Crystal, Space group, measured, Theory, Remark, Result
monoclinic CuAlTeS, "Cc, #9", -, r2SCAN with spin-orbit coupling, -, spin splitting at the valence edge in r2SCAN 0.000 meV; linear coefficient of the valence edge's spin splitting in r2SCAN 0.19 eV Å; share of Rashba's pattern in the valence edge's spins in r2SCAN 55 %; share of the valence edge's spins on one axis in r2SCAN 61 %; overall share of the valence edge's spins on one axis in r2SCAN 61 %
double perovskite LiBa2ReO6(100), -, -, r2SCAN+rVV10, -, semilocal ionisation energy 4.48 eV; semilocal electron affinity 2.19 eV
trigonal Ca2Bi2Se5(0001), "P-3m1, #164", -, r2SCAN+rVV10, -, surface energy 0.1 J/m²
Cd2ZnS3, Cmc21, -, G0W0 with spin-orbit coupling, -, calculated band gap 2.8 eV
tetragonal Mg11Cd4ZnTe16(100), "I-42m, #121", -, DFT (r2SCAN), -, surface energy 0.8 J/m²
tetragonal AgIn2SbTe2, "I-4m2, #119", -, HSE06+D3, -, volume 33 Å³ per atom
orthorhombic Tm3S4, "Cmmm, #65", -, DFT (r2SCAN), -, density 6.65 g/cm³; energy above competing phases 2 meV/atom; states at Fermi level 0.21 per eV per atom
monoclinic Ti9O2N4, "C2/m, #12", -, DFT (r2SCAN), -, volume 11 Å³ per atom
cubic CaNi7O12(110), "Im-3, #204", -, DFT (r2SCAN), -, adsorption energy of H by r2SCAN -2.14 eV
monoclinic NdSiS3, "P21/c, #14", -, hybrid DFT (HSE06), 4f levels left out, calculated band gap 3.0 eV
tetragonal Zr2PdSb3(112), "P-4m2, #115", -, DFT (LDA), -, surface energy 1.3 J/m²
tetragonal TbTiP, "P4/nmm, #129", -, DFT (r2SCAN), -, bulk modulus 107 GPa
orthorhombic La2AuSi3(100), "Fmmm, #69", -, DFT (r2SCAN), -, surface energy 1.2 J/m²
columbite-type magnesium metavanadate(311), -, -, DFT (r2SCAN), -, surface energy 0.8 J/m²
tetragonal TaRu(001), -, -, DFT (r2SCAN), -, work function 3.9 eV
monoclinic Pb7Bi4Se13, "C2/m, #12", "density 7.96 g/cm³ (monoclinic, single crystal, 298 K, calculated from X-ray cell, X-ray diffraction)", r2SCAN+rVV10, -, density 7.87 g/cm³; energy above competing phases 6 meV/atom; cohesive energy 3.36 eV/atom
rhombohedral Ti8O13, "R-3, #148", -, hybrid DFT (HSE06), -, calculated band gap 1.5 eV
orthorhombic CaNiIn2(010), "Cmcm, #63", -, DFT (r2SCAN), -, adsorption energy of whole H2O in r2SCAN -0.84 eV
ZrSiSb, P4/nmm, -, DFT (r2SCAN), -, bulk modulus 112 GPa
monoclinic Ga5As3Te3, "Cm, #8", -, DFT (r2SCAN), -, energy of formation -0.4 eV per atom
tetragonal Cu2MgSiS4, "I-42m, #121", -, DFT (r2SCAN), -, energy of formation -0.8 eV per atom
tetragonal Hf4ZrN4, "I4/m, #87", -, DFT (r2SCAN), -, net moment 0.0 μB per atom
triclinic Cu23Ag17, "P1, #1", -, DFT (r2SCAN), -, shear modulus 26 GPa; Young's modulus 73 GPa
orthorhombic Ti3Al5, "Cmmm, #65", -, DFT (r2SCAN), -, volume 16 Å³ per atom